Formula  Space group  System  Theory  Remark  Result
theta-Al₂O₃  -  N_O-Hf_Al associate, charge -1, spin 1/2, on the Al site with 6 O at a mean 1.93 Å and the O site with 4 Al at a mean 1.93 Å, about Cs symmetry, nucleus: O with 3 Al at 1.77 to 1.86 Å, 3.4 Å from the atom with the most spin  r2SCAN on HSE06 geometries  in a test radical the isotropic part was over 25% off the all-electron value  ¹⁷O A_iso -37.3 MHz; electron–nuclear dipolar coupling constant T for ¹⁷O (A∥ = A_iso + 2T) -3.81 MHz
hafnon (HfSiO₄)  -  P_Si-N_O associate, charge +1, spin 1/2, about Cs symmetry, nucleus: O with 1 P at 1.54 Å and 2 Hf at 2.21 to 2.36 Å, 2.66 Å from the atom with the most spin, mean of 2 alike  HSE  -  ¹⁷O A_iso -2.88 MHz; electron–nuclear dipolar coupling constant T for ¹⁷O (A∥ = A_iso + 2T) -5.34 MHz; ¹⁷O quadrupole coupling constant -5.42 MHz; quadrupole asymmetry parameter 0.42; net spin within the atom's Voronoi cell 0.026 electrons; s-projected spin magnetization within the atom's PAW sphere 0.001 electrons
monoclinic HfO₂  -  Sc_Hf-Lu_Hf associate, charge -1, spin 1/2, about C1 symmetry, nucleus: O with 1 Sc at 2.10 Å, 1 Hf at 2.20 Å and 1 Lu at 2.24 Å, with the most spin  PBEsol on HSE06 geometries  this charge is never the stable one  ¹⁷O A_iso -18.8 MHz; electron–nuclear dipolar coupling constant T for ¹⁷O (A∥ = A_iso + 2T) -78.3 MHz; ¹⁷O quadrupole coupling constant -8.94 MHz; net spin within the atom's Voronoi cell 0.539 electrons
baddeleyite (ZrO₂)  -  Fᵢ-F_O associate, charge +1, spin 1/2, on the O site with 3 Zr at a mean 2.09 Å, about C1 symmetry, nucleus: O with 1 F at 2.09 Å and 3 Zr at 2.16 to 2.29 Å, with the most spin  DD-PBE0 on HSE06 geometries  -  ¹⁷O A_iso -45.1 MHz; electron–nuclear dipolar coupling constant T for ¹⁷O (A∥ = A_iso + 2T) -120 MHz; ¹⁷O quadrupole coupling constant -12.3 MHz; net spin within the atom's Voronoi cell 0.766 electrons
ZnO  -  Mg_Zn-Ag_Zn associate, charge +1, spin 1, about C1 symmetry, nucleus: O with 3 Zn at 1.96 to 2.01 Å and 1 Ag at 2.08 Å, 2.08 Å from the atom with the most spin  PBEsol on HSE06 geometries  -  ¹⁷O A_iso -6.67 MHz; electron–nuclear dipolar coupling constant T for ¹⁷O (A∥ = A_iso + 2T) -9.72 MHz; ¹⁷O quadrupole coupling constant -1.51 MHz; net spin within the atom's Voronoi cell 0.175 electrons
anatase TiO₂  -  Y_Ti-N_O associate, charge +1, spin 1/2, about Cs symmetry, nucleus: O with 3 Ti at 1.91 to 1.99 Å, 2.7 Å from the atom with the most spin, mean of 2 alike  r2SCAN on HSE06 geometries  in a test radical the isotropic part was over 25% off the all-electron value  ¹⁷O A_iso -5.85 MHz; electron–nuclear dipolar coupling constant T for ¹⁷O (A∥ = A_iso + 2T) -3.10 MHz
Si₂N₂O  No. 36  O_N-C_N associate, charge +1, spin 1/2, about C1 symmetry, nucleus: O with 2 Si at 1.62 Å, 2.82 Å from the atom with the most spin  PBEsol on HSE06 geometries  -  ¹⁷O A_iso -3.57 MHz; electron–nuclear dipolar coupling constant T for ¹⁷O (A∥ = A_iso + 2T) -4.22 MHz; ¹⁷O quadrupole coupling constant -4.84 MHz; net spin within the atom's Voronoi cell 0.026 electrons
MgO  -  Ti_Mg-B_Mg associate, charge 0, spin 3/2, about C1 symmetry, nucleus: O with 4 Mg at 1.97 to 2.08 Å and 1 Ti at 2.08 Å, 2.08 Å from the atom with the most spin  r2SCAN on HSE06 geometries  a state with opposed spins is lower; the ground state is unsure; in a test radical the isotropic part was over 25% off the all-electron value  ¹⁷O A_iso -14.2 MHz; electron–nuclear dipolar coupling constant T for ¹⁷O (A∥ = A_iso + 2T) -2.87 MHz